Calculated properties

formula & space group & functional & E$_{coh}$ (AFQMC) [eV/atom] & relative correlation contribution to the cohesive energy [%] & lab value \\
\hline
montroydite (HgO) & - & AFQMC on cohesion (with the RPA's size correction) & 2.07 & 87.2 & cohesive energy = 401.32 kJ/mol, or 2.0797 eV per atom (enthalpy of atomisation at 298.15 K) \\
Ba$_2$(O$_2$)F$_2$ & C2/m, monoclinic & AFQMC on cohesion (with the RPA's size correction) & 4.96 & 36 & - \\
ordered MgGeAs$_{1.5}$P$_{0.5}$ & C2, monoclinic & AFQMC on cohesion (with the RPA's size correction) & 3.301 & 49 & - \\
MgSnN2 & Pna21 & AFQMC on cohesion (with the RPA's size correction) & 4.20 & 50.3 & - \\
AlSiO3 & P-31m & AFQMC on cohesion (with the RPA's size correction) & 6.31 & 30.2 & - \\
ordered AlAs$_{0.5}$P$_{0.5}$ & P$\bar{4}$m2, tetragonal & AFQMC on cohesion (with the RPA's size correction) & 4.09 & 39 & - \\
Be2Ge2AsP3 & C2 & AFQMC on cohesion (with the RPA's size correction) & 3.91 & 44 & - \\
ordered MgSe$_{0.2}$S$_{0.8}$ & R$\bar{3}$m, rhombohedral & AFQMC on cohesion (with the RPA's size correction) & 3.94 & 32 & - \\
InAlTe$_3$ & Cm, monoclinic & AFQMC on cohesion (with the RPA's size correction) & 3.16 & 46.3 & - \\
RbSrBr$_3$ & Imma, orthorhombic & AFQMC on cohesion (with the RPA's size correction) & 3.624 & 23 & - \\
ordered MgSn$_{0.5}$Si$_{0.5}$P$_2$ & I$\bar{4}$, tetragonal & AFQMC on cohesion (with the RPA's size correction) & 3.64 & 44.4 & - \\
K2NaSb & Cmcm & AFQMC on cohesion (with the RPA's size correction) & 1.89 & 51 & - \\
ordered Ga$_{0.25}$Al$_{0.75}$N & Pm, monoclinic & AFQMC on cohesion (with the RPA's size correction) & 5.54 & 36 & - \\
stannite-type CuZn$_2$InSe$_4$ & - & AFQMC on cohesion (with the RPA's size correction) & 3.156 & 43 & - \\
Sr$_2$BN$_2$Br & R$\bar{3}$m, rhombohedral & AFQMC on cohesion (with the RPA's size correction) & 4.997 & 32 & - \\
α-MgCl$_2$ & R$\bar{3}$m, rhombohedral & AFQMC on cohesion (with the RPA's size correction) & 3.649 & 25 & cohesive energy = 3.54 eV per atom (heats of formation) \\